ordered Ba0.5Ca0.5Ag2Ge2 (P4/nmm, #129), (2+2) SL
functional: DFT (PBEsol)
V/N: 21.0 Å³ per atom

CaRhGeN (P4/nmm, #129)
functional: PET-OMat-S (machine-learned potential)
V/N: 17.0 Å³ per atom

FePtCo2Mn4Pd4 (P1, #1), (4+4) SL
functional: DFT (PBEsol)
remark: doubtful
mass per unit volume: 10.82 g/cm^3
⟨dNN⟩: 2.512 Å
lattice parameter a: 4.539 Å
lattice parameter b: 6.437 Å
unit-cell edge length c: 10.66 Å
average distance from Mn to its 12 nearest neighbors: 2.613 Å

NbMoWAl (P4/mmm, #123), (2+2) SL
functional: rev-vdW-DF2
average DOS within approximately ±0.4 eV of the Fermi level: 0.838 states/eV per atom